Simulation summary

crystal	case	theory	remark	difference between the polarities in the two interfaces' mean electron barrier (polarized up minus down) [eV]	energy difference between the polarities (polarized up minus down) [J/m²]
short-circuited Pt/o-Hf₀.₅Zr₀.₅O₂/Pt heterostructure (polar Pca2_1 phase, all layers (111)-oriented)	6 cation planes thick, ordered alloy, fcc Pt strained to fit the film, abrupt single-domain model, polarization counted from cubic fluorite, with Y in place of all the outermost cations and 1/2 O removed for each outermost cation at its top interface	LDA on r2SCAN+rVV10 geometries	not checked against measurements; an electrode reconstructed	-0.34	0.05